{"formula": "MgGeAs2", "sg": "I-42d", "xc": "r2SCAN meta-GGA", "average volume per atom [Å^3/atom]": 25}
{"formula": "ZnxPd1−xS (x = 0.733)", "sg": "F-43m", "case": "randomly mixed alloy", "xc": "r2SCAN meta-GGA", "formation energy from the elements [eV atom⁻¹]": -0.7}
{"formula": "InGaZnO4", "sg": "P2/m", "case": "complex of a substitutional Li impurity at the Zn site and a vacant In site, ordered mixed crystal", "xc": "HSE06 hybrid DFT", "remark": "Li_Zn–v_In(0) can rearrange into a lower defect; the host may rearrange around Li_Zn–v_In(0); Li_Zn–v_In can rearrange into a lower defect", "μ_spin(q = 0) [μB]": 2}
{"formula": "Sr2ScAlSe5(010) surface", "sg": "Cmc21", "case": "top layer half a layer of Se, then Se", "xc": "r2SCAN+rVV10", "occupied surface-state level above the bulk VBM [eV]": 0.89, "tensile surface stress τ averaged over in-plane directions [N/m]": 0.1}
{"formula": "Si", "case": "Al_i migration, singly positive", "xc": "HSE06 hybrid DFT", "migration energy along at least the [1 0 -1] direction [eV]": 1.32}
{"formula": "CaBi2O6", "sg": "P42/mnm", "case": "(101) surface, ending in O over BiO", "xc": "r2SCAN meta-GGA", "outward relaxation of surface O atoms relative to the slab center [Å]": 0.24}
{"formula": "SiS2-type BeI2", "case": "substitutional Fe impurity at the Be site", "xc": "r2SCAN+rVV10 with HSE06 band edges", "zero-phonon transition energy for hole capture by the q = -1 defect [eV]": 3.31, "E_rel (h⁺ capture at q = -1) [eV]": 0.54, "average phonon energy ⟨ħω⟩ for hole trapping at a defect of charge -1 [meV]": 33, "lower limit on the Huang–Rhys factor for hole capture by a center of charge -1": 16.6, "classical hole capture barrier (q = -1) [eV]": 3.53, "free-to-bound emission peak (radiative hole capture, initial q = -1) [eV]": 2.77}
{"formula": "AgIn5S8", "sg": "F-43m", "case": "Ag vacancy, in the growth that favours it most", "xc": "r2SCAN with HSE06 band edges", "formation energy at the VBM for charge state +3 [eV]": -0.27, "formation energy at the VBM for charge state +2 [eV]": 0.37, "formation energy at the VBM for charge state +1 [eV]": 0.97, "formation energy at the VBM for charge state -1 [eV]": 1.42}
{"formula": "FePd3(001) surface", "sg": "I4/mmm", "case": "top layer 2 Pd, then FePd", "xc": "r2SCAN meta-GGA", "vacuum work function [eV]": 4.8}
{"formula": "InP", "case": "As–vacancy pair moving on the P sublattice, singly negative", "xc": "r2SCAN meta-GGA", "3D migration barrier [eV]": 2.15, "highest solute-jump saddle-point energy Esp [eV]": 1.95}
{"formula": "Ca2GeI6", "sg": "P-31m", "xc": "r2SCAN+rVV10", "minimum Ge–I interatomic distance [Å]": 3.02, "minimum Ca–I interatomic distance [Å]": 3.12}
{"formula": "β-MgMoO4", "case": "substitutional Li impurity at the Mg site, Wyckoff site 4g, x = 0, y = 0.18, z = 0, growth conditions minimizing the defect's E_form", "xc": "r2SCAN with HSE06 band edges", "defect formation energy with EF halfway between the VBM and CBM [eV]": 0.63}